* the gas-phase oxidative addition CuI + H2 → CuH2I: transition-state theory with Eckart tunneling on r2SCAN-D4//ωB97X-D3(BJ) (remark: the same calculation in ωB97M-V missed its lab check on rates; needs a change of spin, so may be far slower; may be far slower at low pressure; a path in another spin may be far faster) log10 k_HPL (triplet pathway, T = 100 °C, k in cm³/molecule/s) -44.2, log10 k_HPL (triplet pathway, T = 200 °C, k in cm³/molecule/s) -37.0, log10 k_HPL (triplet pathway, T = 300 °C, k in cm³/molecule/s) -32.3, log10 k_HPL (triplet pathway, T = 400 °C, k in cm³/molecule/s) -28.9
* gas-phase formation of CH3SiH(CH3)SiH3 and SiH3CH3 from SiH(CH3)3 and Si2H6 by silylation: transition-state theory with Eckart tunneling on PW6B95-D3(BJ)//ωB97X-D3(BJ) (remark: not checked against measurements) base-10 logarithm of the limiting high-pressure rate constant k∞ in cm³ molecule⁻¹ s⁻¹ at 100 °C -61.1, base-10 logarithm of the limiting high-pressure rate constant k∞ in cm³ molecule⁻¹ s⁻¹ at 200 °C -51.4, base-10 logarithm of the limiting high-pressure rate constant k∞ in cm³ molecule⁻¹ s⁻¹ at 300 °C -45.0, base-10 logarithm of the limiting high-pressure rate constant k∞ in cm³ molecule⁻¹ s⁻¹ at 400 °C -40.4
* gas-phase silylation Mo(CH2CHCH2)Cp(CO)2 + SiH4 → Mo(SiH3)Cp(CO)2 + CH3CHCH2: transition-state theory with Eckart tunneling on ωB97M-V//ωB97X-D3(BJ) (remark: not checked against measurements; part of the path wasn't followed, so the barrier may be higher) base-10 logarithm of the limiting high-pressure rate constant k∞ in cm³ molecule⁻¹ s⁻¹ at 100 °C -29.6, base-10 logarithm of the limiting high-pressure rate constant k∞ in cm³ molecule⁻¹ s⁻¹ at 200 °C -26.1, base-10 logarithm of the limiting high-pressure rate constant k∞ in cm³ molecule⁻¹ s⁻¹ at 300 °C -23.7, base-10 logarithm of the limiting high-pressure rate constant k∞ in cm³ molecule⁻¹ s⁻¹ at 400 °C -22.0
* oxidative-addition pathway from Ir(acac)(CO)2 + SiH2Cl2 to IrH(SiHCl2)(acac)(CO)2 in the gas phase, acac: acetylacetonate: transition-state theory with Eckart tunneling on ωB97M-V//ωB97X-D3(BJ) (remark: this method missed its lab check on rates; may be far slower at low pressure) base-10 logarithm of the limiting high-pressure rate constant k∞ in cm³ molecule⁻¹ s⁻¹ at 100 °C -22.1, base-10 logarithm of the limiting high-pressure rate constant k∞ in cm³ molecule⁻¹ s⁻¹ at 200 °C -20.6, base-10 logarithm of the limiting high-pressure rate constant k∞ in cm³ molecule⁻¹ s⁻¹ at 300 °C -19.7, base-10 logarithm of the limiting high-pressure rate constant k∞ in cm³ molecule⁻¹ s⁻¹ at 400 °C -19.0
* gas-phase oxidative addition Ru(C2H5)Cp(CO) + HI → RuH(C2H5)CpI(CO): transition-state theory with Eckart tunneling on r2SCAN-D4//ωB97X-D3(BJ) (remark: the same calculation in ωB97M-V missed its lab check on rates; may be far slower at low pressure) base-10 logarithm of the limiting high-pressure rate constant k∞ in cm³ molecule⁻¹ s⁻¹ at 100 °C -15.3, base-10 logarithm of the limiting high-pressure rate constant k∞ in cm³ molecule⁻¹ s⁻¹ at 200 °C -14.8, base-10 logarithm of the limiting high-pressure rate constant k∞ in cm³ molecule⁻¹ s⁻¹ at 300 °C -14.5, base-10 logarithm of the limiting high-pressure rate constant k∞ in cm³ molecule⁻¹ s⁻¹ at 400 °C -14.2
* Si(CH3)4 + HCl → SiCl(CH3)3 + CH4 (gas-phase protonolysis): transition-state theory with Eckart tunneling on ωB97M-V//ωB97X-D3(BJ) (remark: this method missed its lab check on rates) base-10 logarithm of the limiting high-pressure rate constant k∞ in cm³ molecule⁻¹ s⁻¹ at 100 °C -33.9, base-10 logarithm of the limiting high-pressure rate constant k∞ in cm³ molecule⁻¹ s⁻¹ at 200 °C -29.4, base-10 logarithm of the limiting high-pressure rate constant k∞ in cm³ molecule⁻¹ s⁻¹ at 300 °C -26.4, base-10 logarithm of the limiting high-pressure rate constant k∞ in cm³ molecule⁻¹ s⁻¹ at 400 °C -24.3
* ZnCl2 + HI → ZnClI + HCl (gas-phase protonolysis): transition-state theory with Eckart tunneling on PBE0-D3(BJ)//ωB97X-D3(BJ) (remark: the same calculation in ωB97M-V missed its lab check on rates) base-10 logarithm of the limiting high-pressure rate constant k∞ in cm³ molecule⁻¹ s⁻¹ at 100 °C -10.6, base-10 logarithm of the limiting high-pressure rate constant k∞ in cm³ molecule⁻¹ s⁻¹ at 200 °C -10.9, base-10 logarithm of the limiting high-pressure rate constant k∞ in cm³ molecule⁻¹ s⁻¹ at 300 °C -11.0, base-10 logarithm of the limiting high-pressure rate constant k∞ in cm³ molecule⁻¹ s⁻¹ at 400 °C -11.1
* gas-phase insertion reaction of SiF2 with PtCl2(CO)2 giving Pt(SiClF2)Cl(CO)2: transition-state theory with Eckart tunneling on PBE0-D3(BJ)//ωB97X-D3(BJ) (remark: the same calculation in ωB97M-V missed its lab check on rates; a lower saddle may exist; overstated, as the saddle lies below the reactants; may be far slower at low pressure) base-10 logarithm of the limiting high-pressure rate constant k∞ in cm³ molecule⁻¹ s⁻¹ at 100 °C -11.9, base-10 logarithm of the limiting high-pressure rate constant k∞ in cm³ molecule⁻¹ s⁻¹ at 200 °C -12.4, base-10 logarithm of the limiting high-pressure rate constant k∞ in cm³ molecule⁻¹ s⁻¹ at 300 °C -12.7, base-10 logarithm of the limiting high-pressure rate constant k∞ in cm³ molecule⁻¹ s⁻¹ at 400 °C -13.0
* gas-phase abstraction reaction of MoOF4 with CH3 to give MoOF3 and CH3F: transition-state theory with Eckart tunneling on r2SCAN-D4//ωB97X-D3(BJ) (remark: not checked against measurements) base-10 logarithm of the limiting high-pressure rate constant k∞ in cm³ molecule⁻¹ s⁻¹ at 100 °C -15.1, base-10 logarithm of the limiting high-pressure rate constant k∞ in cm³ molecule⁻¹ s⁻¹ at 200 °C -14.5, base-10 logarithm of the limiting high-pressure rate constant k∞ in cm³ molecule⁻¹ s⁻¹ at 300 °C -14.0, base-10 logarithm of the limiting high-pressure rate constant k∞ in cm³ molecule⁻¹ s⁻¹ at 400 °C -13.7
* gas-phase reaction Si(OCH3)3(CH2CH2CH3) + cyclo[OSiH2OSiH2OSiH2OSiH2] → Si(OCH3)2(CH2CH2CH3)(OSiH2OSiH2OSiH2OSiH2OCH3), second reactant: a molecular model of a siloxane ring of four Si; surface modeled: silica: transition-state theory with Eckart tunneling on r2SCAN-D4//ωB97X-D3(BJ) (remark: not checked against measurements) base-10 logarithm of the limiting high-pressure rate constant k∞ in cm³ molecule⁻¹ s⁻¹ at 100 °C -29.8, base-10 logarithm of the limiting high-pressure rate constant k∞ in cm³ molecule⁻¹ s⁻¹ at 200 °C -27.2, base-10 logarithm of the limiting high-pressure rate constant k∞ in cm³ molecule⁻¹ s⁻¹ at 300 °C -25.5, base-10 logarithm of the limiting high-pressure rate constant k∞ in cm³ molecule⁻¹ s⁻¹ at 400 °C -24.2
* the gas-phase insertion MoO2Cl2 + SiF2 → MoO2(SiClF2)Cl: transition-state theory with Eckart tunneling on ωB97M-V//ωB97X-D3(BJ) (remark: this method missed its lab check on rates; a lower saddle may exist; may be far slower at low pressure) base-10 logarithm of the limiting high-pressure rate constant k∞ in cm³ molecule⁻¹ s⁻¹ at 100 °C -15.8, base-10 logarithm of the limiting high-pressure rate constant k∞ in cm³ molecule⁻¹ s⁻¹ at 200 °C -15.6, base-10 logarithm of the limiting high-pressure rate constant k∞ in cm³ molecule⁻¹ s⁻¹ at 300 °C -15.4, base-10 logarithm of the limiting high-pressure rate constant k∞ in cm³ molecule⁻¹ s⁻¹ at 400 °C -15.2
* exchange reaction MoO2Br2(g) + SiH(CH3)3(g) → MoH(O)2Br(g) + SiBr(CH3)3(g): transition-state theory with Eckart tunneling on PBE0-D3(BJ)//ωB97X-D3(BJ) (remark: not checked against measurements) base-10 logarithm of the limiting high-pressure rate constant k∞ in cm³ molecule⁻¹ s⁻¹ at 100 °C -25.2, base-10 logarithm of the limiting high-pressure rate constant k∞ in cm³ molecule⁻¹ s⁻¹ at 200 °C -23.1, base-10 logarithm of the limiting high-pressure rate constant k∞ in cm³ molecule⁻¹ s⁻¹ at 300 °C -21.6, base-10 logarithm of the limiting high-pressure rate constant k∞ in cm³ molecule⁻¹ s⁻¹ at 400 °C -20.6
* exchange reaction PtCl2(CO)2(g) + AlI3(g) → PtClI(CO)2(g) + AlClI2(g): transition-state theory with Eckart tunneling on r2SCAN-D4//ωB97X-D3(BJ) (remark: not checked against measurements; overstated, as the saddle lies below the reactants) base-10 logarithm of the limiting high-pressure rate constant k∞ in cm³ molecule⁻¹ s⁻¹ at 100 °C -9.8, base-10 logarithm of the limiting high-pressure rate constant k∞ in cm³ molecule⁻¹ s⁻¹ at 200 °C -10.1, base-10 logarithm of the limiting high-pressure rate constant k∞ in cm³ molecule⁻¹ s⁻¹ at 300 °C -10.9, base-10 logarithm of the limiting high-pressure rate constant k∞ in cm³ molecule⁻¹ s⁻¹ at 400 °C -11.6
* gas-phase reaction Si(CH3)3(NHSi(CH3)3) + cyclo[NHSiH2NHSiH2] → Si(CH3)3(cyclo[NSiH2NHSiH2]) + Si(CH3)3(NH2), second reactant: a molecular model of a silazane ring of two Si; surface modeled: silicon nitride: transition-state theory with Eckart tunneling on PW6B95-D3(BJ)//ωB97X-D3(BJ) (remark: not checked against measurements; a structure keeps a stray imaginary mode) base-10 logarithm of the limiting high-pressure rate constant k∞ in cm³ molecule⁻¹ s⁻¹ at 100 °C -36.2, base-10 logarithm of the limiting high-pressure rate constant k∞ in cm³ molecule⁻¹ s⁻¹ at 200 °C -32.0, base-10 logarithm of the limiting high-pressure rate constant k∞ in cm³ molecule⁻¹ s⁻¹ at 300 °C -29.3, base-10 logarithm of the limiting high-pressure rate constant k∞ in cm³ molecule⁻¹ s⁻¹ at 400 °C -27.4
* gas-phase addition reaction of WOCl4 with N2H4 giving W(NH2NH)(OH)Cl4: transition-state theory with Eckart tunneling on PBE0-D3(BJ)//ωB97X-D3(BJ) (remark: not checked against measurements; may be far slower at low pressure) base-10 logarithm of the limiting high-pressure rate constant k∞ in cm³ molecule⁻¹ s⁻¹ at 100 °C -19.5, base-10 logarithm of the limiting high-pressure rate constant k∞ in cm³ molecule⁻¹ s⁻¹ at 200 °C -18.7, base-10 logarithm of the limiting high-pressure rate constant k∞ in cm³ molecule⁻¹ s⁻¹ at 300 °C -18.1, base-10 logarithm of the limiting high-pressure rate constant k∞ in cm³ molecule⁻¹ s⁻¹ at 400 °C -17.6
* gas-phase reaction MoO2Br2 + Si(NH2)4 → MoO2(NHSi(NH2)3)Br + HBr, second reactant: a molecular model of an amino group; surface modeled: silicon nitride: transition-state theory with Eckart tunneling on PW6B95-D3(BJ)//ωB97X-D3(BJ) (remark: not checked against measurements; the pair has a much lower bound form, so the molecule may stay on the site instead; another of the model's groups binds in the highest saddle, which may lie too low) base-10 logarithm of the limiting high-pressure rate constant k∞ in cm³ molecule⁻¹ s⁻¹ at 100 °C -15.2, base-10 logarithm of the limiting high-pressure rate constant k∞ in cm³ molecule⁻¹ s⁻¹ at 200 °C -15.3, base-10 logarithm of the limiting high-pressure rate constant k∞ in cm³ molecule⁻¹ s⁻¹ at 300 °C -15.4, base-10 logarithm of the limiting high-pressure rate constant k∞ in cm³ molecule⁻¹ s⁻¹ at 400 °C -15.5
* gas-phase oxidative addition NbCp(CO)3 + SiH4 → NbH(SiH3)Cp(CO)3: transition-state theory with Eckart tunneling on PBE0-D3(BJ)//ωB97X-D3(BJ) (remark: the same calculation in ωB97M-V missed its lab check on rates; in ωB97M-V at 300 °C it's limited by collisions, so only an upper bound; overstated, as the saddle lies below the reactants; may be far slower at low pressure) base-10 logarithm of the limiting high-pressure rate constant k∞ in cm³ molecule⁻¹ s⁻¹ at 100 °C -9.4, base-10 logarithm of the limiting high-pressure rate constant k∞ in cm³ molecule⁻¹ s⁻¹ at 200 °C -9.3, base-10 logarithm of the limiting high-pressure rate constant k∞ in cm³ molecule⁻¹ s⁻¹ at 300 °C -9.3, base-10 logarithm of the limiting high-pressure rate constant k∞ in cm³ molecule⁻¹ s⁻¹ at 400 °C -9.3
* the gas-phase reaction HfCp2Cl2 + cyclo[CH2SiH2CH2SiH2] → Hf(CH2SiH2CH2SiH2Cl)Cp2Cl, second reactant: a molecular model of a carbosilane ring of two Si; surface modeled: a low-k organosilicate: transition-state theory with Eckart tunneling on PW6B95-D3(BJ)//ωB97X-D3(BJ) (remark: not checked against measurements; another of the model's groups binds in the highest saddle, which may lie too low) base-10 logarithm of the limiting high-pressure rate constant k∞ in cm³ molecule⁻¹ s⁻¹ at 100 °C -36.8, base-10 logarithm of the limiting high-pressure rate constant k∞ in cm³ molecule⁻¹ s⁻¹ at 200 °C -32.4, base-10 logarithm of the limiting high-pressure rate constant k∞ in cm³ molecule⁻¹ s⁻¹ at 300 °C -29.5, base-10 logarithm of the limiting high-pressure rate constant k∞ in cm³ molecule⁻¹ s⁻¹ at 400 °C -27.5
* gas-phase reaction of WOCl4 with SiH3N(CH3)2 to give WO(N(CH3)2)Cl3 and SiH3Cl: transition-state theory with Eckart tunneling on r2SCAN-D4//ωB97X-D3(BJ) (remark: not checked against measurements) base-10 logarithm of the limiting high-pressure rate constant k∞ in cm³ molecule⁻¹ s⁻¹ at 100 °C -20.1, base-10 logarithm of the limiting high-pressure rate constant k∞ in cm³ molecule⁻¹ s⁻¹ at 200 °C -19.3, base-10 logarithm of the limiting high-pressure rate constant k∞ in cm³ molecule⁻¹ s⁻¹ at 300 °C -18.8, base-10 logarithm of the limiting high-pressure rate constant k∞ in cm³ molecule⁻¹ s⁻¹ at 400 °C -18.4
* gas-phase insertion SiH(N(CH3)2)3 + SiH2 → CH3N(CH3)Si(N(CH3)2)(SiH3)N(CH3)CH3: transition-state theory with Eckart tunneling on r2SCAN-D4//ωB97X-D3(BJ) (remark: the same calculation in ωB97M-V missed its lab check on rates; in ωB97M-V at 300 °C it's limited by collisions, so only an upper bound; overstated, as the saddle lies below the reactants; may be far slower at low pressure) base-10 logarithm of the limiting high-pressure rate constant k∞ in cm³ molecule⁻¹ s⁻¹ at 100 °C -9.4, base-10 logarithm of the limiting high-pressure rate constant k∞ in cm³ molecule⁻¹ s⁻¹ at 200 °C -9.3, base-10 logarithm of the limiting high-pressure rate constant k∞ in cm³ molecule⁻¹ s⁻¹ at 300 °C -9.3, base-10 logarithm of the limiting high-pressure rate constant k∞ in cm³ molecule⁻¹ s⁻¹ at 400 °C -9.2
* the gas-phase reaction Si(OCH3)3(CH2CH2CH3) + C6H5OH → Si(OCH3)2(OC6H5)(CH2CH2CH3) + CH3OH, second reactant: a molecular model of a phenolic hydroxyl; surface modeled: an oxidised carbon mask, or a resist: transition-state theory with Eckart tunneling on PW6B95-D3(BJ)//ωB97X-D3(BJ) (remark: not checked against measurements) base-10 logarithm of the limiting high-pressure rate constant k∞ in cm³ molecule⁻¹ s⁻¹ at 100 °C -29.3, base-10 logarithm of the limiting high-pressure rate constant k∞ in cm³ molecule⁻¹ s⁻¹ at 200 °C -26.7, base-10 logarithm of the limiting high-pressure rate constant k∞ in cm³ molecule⁻¹ s⁻¹ at 300 °C -24.9, base-10 logarithm of the limiting high-pressure rate constant k∞ in cm³ molecule⁻¹ s⁻¹ at 400 °C -23.7
* the gas-phase protolysis NbF5 + HCOOH → Nb(HCOO)F4 + HF: transition-state theory with Eckart tunneling on CCSD(T)//ωB97X-D3(BJ) (remark: the same calculation in ωB97M-V missed its lab check on rates; overstated, as the saddle lies below the reactants; its basis overbinds saddles with such heavy atoms, so the barrier is probably too low) base-10 logarithm of the limiting high-pressure rate constant k∞ in cm³ molecule⁻¹ s⁻¹ at 100 °C -14.0, base-10 logarithm of the limiting high-pressure rate constant k∞ in cm³ molecule⁻¹ s⁻¹ at 200 °C -14.1, base-10 logarithm of the limiting high-pressure rate constant k∞ in cm³ molecule⁻¹ s⁻¹ at 300 °C -14.2, base-10 logarithm of the limiting high-pressure rate constant k∞ in cm³ molecule⁻¹ s⁻¹ at 400 °C -14.1
* gas-phase reaction WF6 + Si(OCH3)(OSiH3)3 → W(OSi(OSiH3)3)F5 + CH3F, second reactant: a molecular model of a methoxy group; surface modeled: silica: transition-state theory with Eckart tunneling on PBE0-D3(BJ)//ωB97X-D3(BJ) (remark: not checked against measurements) base-10 logarithm of the limiting high-pressure rate constant k∞ in cm³ molecule⁻¹ s⁻¹ at 100 °C -48.7, base-10 logarithm of the limiting high-pressure rate constant k∞ in cm³ molecule⁻¹ s⁻¹ at 200 °C -41.7, base-10 logarithm of the limiting high-pressure rate constant k∞ in cm³ molecule⁻¹ s⁻¹ at 300 °C -37.2, base-10 logarithm of the limiting high-pressure rate constant k∞ in cm³ molecule⁻¹ s⁻¹ at 400 °C -33.9
* gas-phase abstraction Ta((CH3)3CN)(N(CH3)2)3 + H → Ta(CH3C(CH2)(CH3)N)(N(CH3)2)3 + H2: transition-state theory with Eckart tunneling on r2SCAN-D4//ωB97X-D3(BJ) (remark: not checked against measurements) base-10 logarithm of the limiting high-pressure rate constant k∞ in cm³ molecule⁻¹ s⁻¹ at 100 °C -11.3, base-10 logarithm of the limiting high-pressure rate constant k∞ in cm³ molecule⁻¹ s⁻¹ at 200 °C -11.1, base-10 logarithm of the limiting high-pressure rate constant k∞ in cm³ molecule⁻¹ s⁻¹ at 300 °C -10.9, base-10 logarithm of the limiting high-pressure rate constant k∞ in cm³ molecule⁻¹ s⁻¹ at 400 °C -10.7